Computed values

LAK on r²SCAN geometries gives SiGe (F-43m) with Ga on 0.926% of the Si sites (2.2×10²⁰ cm⁻³) (ordered alloy, periodic array of neutral dopants, at the undoped r2SCAN lattice, no spin-orbit coupling) (remark: not checked against measurements) an E$_{VBM}$ − E$_{F}$ of the pure host at equal hole concentration with a homogeneous compensating background charge of 0.134 eV.
r²SCAN-D4//PBE0-D3(BJ) gives the gas-phase reaction ZrI(OMe)3 → Zr(OMe)3 + I (remark: not checked against measurements) a BDE_298 of 355.0 kJ/mol.
rev-vdW-DF2//r²SCAN+rVV10 predicts that the reaction OH(surface) + 1/2 Cl2(g) → Cl(surface) + 1/2 O2(g) + 1/2 H2(g) on alpha-Al$_{2}$O$_{3}$ (0001) bearing 15.3 bridging OH per nm², with 15.3 OH per nm² replaced by Cl (1.37 nm² slab cell) (remark: not checked against measurements; a rebuilt layer, which a real surface needn't reach) has a coverage-averaged reaction energy, 0 → this coverage of 2.08 eV.
B3LYP-D4/C-PCM predicts that the third TS of the aqueous Si(OH)$_{3}$-OSiH$_{3}$ + HF reaction (Si-O bond-breaking pathway, cluster model of SiO$_{2}$) (2 further explicit waters, etchant at 1 mol/L, associative path; at this point: Si-O breaks) has a distance between the central Si and the leaving O of 2.145 Å and an imaginary frequency (absolute value) of 64 1/cm.
DFT-r2SCAN gives an extra O atom in amorphous WN (mean over cells, without zero-point energy) (remark: not checked against measurements; one hop may have a higher saddle; an unconverged hop may be higher; leaves out a cell with no converged saddle; for H in metallic glasses such barriers are mostly above the measured ones; a learned potential made the glass) a permeability activation energy E$_{Φ}$ per atom referenced to ³O$_{2}$(g) of -0.03 eV.
HSE06 ΔSCF on r²SCAN geometries predicts that an In atom (with a share of the trapped electrons; neighbours O at 2.13, 2.16, 2.16 and 2.37 Å; nearest metal Zn at 2.58 Å; 4.56 Å from the defect) at interstitial H (charge -1; as a hydroxyl; nearest metals Ga at 2.5 Å, Ga at 2.5 Å, Zn at 2.6 Å, Zn at 3.0 Å and In at 3.3 Å) in amorphous InGaZnO$_{4}$ (a-InGaZnO$_{4}$) (remark: not checked against measurements; a learned potential made the glass; it may ionize in a larger cell; metals trap two of the electrons, and in HSE06 such forms are almost never as stable as charge +1; includes a lasting rearrangement of the glass; without the cell's charged background, about 0.2 eV higher per unit of positive charge) has an In 3d BE shift vs. mean In BE of the defect-free film of -1.01 eV.
r²SCAN+rVV10 predicts that Pt(111) + 15.0 O/nm² (adsorbed on the bare surface) (0.80 nm² slab cell) (remark: a rebuilt layer, which a real surface needn't reach; r2SCAN+rVV10's magnetism here may be an artefact; this method missed its lab check on level shifts) has a φ of 6.27 eV and a change in work function from the unmodified surface of 0.48 eV.
ωB97X-D3(BJ) gives the reactant adduct of the vapor-phase abstraction step BCl$_{3}$ + SiH$_{3}$ → BCl$_{2}$ + SiH$_{3}$Cl (doublet spin state) a distance between the B and Cl atoms whose bond is broken in the reaction of 1.79 Å, a B-Cl Mayer bond order (bond broken by the reaction) of 1.21, a d(Si–Cl) for the bond formed by the reaction of 3.07 Å and a Mayer bond order of the Si–Cl bond formed in the reaction of 0.08.